DFT-r2SCAN gives Mg5La2 (Ibam, no. 72) an electronic density of states at the Fermi level N(E_F) of 0.49 per eV per atom.

DFT-r2SCAN predicts that Ag5Al2 (Immm) has a per-atom electron population of the occupied Ag(4d) states of 9.8, a silver 4d band centre (filled states only, Fermi level at zero) of -5.32 eV, a per-atom electron population of the occupied Al(3p) states of 2.5 and an aluminum 3p band centre (filled states only, Fermi level at zero) of -3.87 eV.

DFT-r2SCAN predicts that MgIn4Sn (P-6m2) has an average Bader volume per Mg atom of 10.7 Å3, an average Bader volume per In atom of 28.7 Å3 and an average Bader volume per Sn atom of 27.6 Å3.

DFT-r2SCAN gives VCrB4 (Immm) a V 3d projected DOS at the Fermi level (states/eV per V atom) of 1.19, a Cr 3d projected DOS at the Fermi level (states/eV per Cr atom) of 0.84 and a B 2p projected DOS at the Fermi level (states/eV per B atom) of 0.084.

DFT-r2SCAN predicts that CrZr5 (C2/m, no. 12) has an average Bader volume per Zr atom of 21.9 Å3 and an average Bader volume per Cr atom of 22.9 Å3.

r2SCAN+SOC gives CdZn2(BO3)2 (P1) a spin splitting of the valence band of 0.00 meV and a CB spin splitting of 0.00 meV.

DFT-HSE06 predicts that LiBa2AlC4N8 (P212121, no. 19) has a calculated smallest direct band-gap energy E_g,dir of 5.57 eV and a calculated band gap with SOC of 5.44 eV.

DFT-r2SCAN predicts that InNiCoSc (F-43m, no. 216) has a maximum spin moment within an atomic sphere of 1.55 μ_B.

DFT-r2SCAN gives K2MgBe2Se4 (C2/m) a ΔE_hull of 16 meV per atom, a cohesive energy E_c of 3.57 eV atom⁻¹ and a calculated density of 3.53 g cm⁻³.

DFT-r2SCAN predicts that Ga2Mo (Cmcm, no. 63) has an ε_2 at 0.5 eV excluding the intraband (Drude) term of 13, an ε_2 at 0.75 eV excluding the intraband (Drude) term of 16, an ε_2 at 1 eV excluding the intraband (Drude) term of 19, an ε_2 at 1.25 eV excluding the intraband (Drude) term of 16, an ε_2 at 1.5 eV excluding the intraband (Drude) term of 14 and an ε_2 at 2 eV excluding the intraband (Drude) term of 13.

DFT-r2SCAN predicts that RuCo3Y2 (R-3m, no. 166) has a per-atom electron population of the occupied Y(4d) states of 2.3, an yttrium 4d band centre (filled states only, Fermi level at zero) of -2.30 eV, a per-atom electron population of the occupied Co(3d) states of 7.7, a cobalt 3d band centre (filled states only, Fermi level at zero) of -2.28 eV, a per-atom electron population of the occupied Ru(4d) states of 7.4 and a ruthenium 4d band centre (filled states only, Fermi level at zero) of -2.48 eV.

r2SCAN+rVV10 gives ScCuBaSe3 (P21/m, no. 11) an E_f of -1.7 eV atom⁻¹.

r2SCAN+U gives Cu2Ti3NbP6O24 (R3, no. 146) an E_f of -2.6 eV atom⁻¹.

DFT-r2SCAN gives Ga2In2Mg3 (C2/m, no. 12) a real dielectric function ε_1(633 nm) of -35 and an absorptive part ε_2 of the complex permittivity for 633 nm light of 24.

r2SCAN+rVV10 predicts that K2CaZnBi2 (Ibam) has an E_f of -0.6 eV atom⁻¹.

r2SCAN+rVV10 predicts that CuO2F (C2221, no. 20) has a volume per atom of 10 Å³ per atom.

r2SCAN+rVV10 predicts that Co2TiSe3 (P21/m) has a volume per atom of 20 Å³ per atom.

DFT-r2SCAN gives PtPdTeO6 (P-31c, no. 163) a shear modulus of 68.4 GPa, a Young's modulus E of 178 GPa, a Poisson's ratio σ of 0.30, a calculated density of 8.12 g cm⁻³, a bulk modulus of elasticity of 133 GPa and an elastic anisotropy index Aᵁ of 0.53.

r2SCAN shifted to the HSE06 gap predicts that TcLa3O7 (Cmcm, no. 63) has an a-axis refractive index at 589 nm of 1.93, a b-axis refractive index at 589 nm of 2.10 and a refractive index along the c axis at 589 nm of 2.32.

r2SCAN+U gives MnVO(PO4) (P-1) a hole mass along an axis tilted 9° from [01−1] of 17 m_e, a hole mass along an axis tilted 10° from [1−1−1] of 29 m_e and a m* of holes at 18° from the normal to (100) of 41 m_e.

DFT-r2SCAN gives FeCr (P4/nmm, no. 129) a ρλ along the worst axis of 18.4 ×10⁻¹⁶ Ω m² and a charge-current spin polarization P_j of -17 %.

DFT-r2SCAN gives GaMn5 (Cmmm, no. 65) a volume per atom of 15 Å³ per atom.

DFT-r2SCAN gives Al2Ir3Mg (P4/mmm, no. 123) a ρλ along the worst axis of 18.6 ×10⁻¹⁶ Ω m².

r2SCAN+U+rVV10 gives MnTlGeCl6 (P312, no. 149) a first-neighbor distance r(Ge–Cl) of 2.47 Å, a first-neighbor distance r(Mn–Cl) of 2.53 Å and a first-neighbor distance r(Tl–Cl) of 3.13 Å.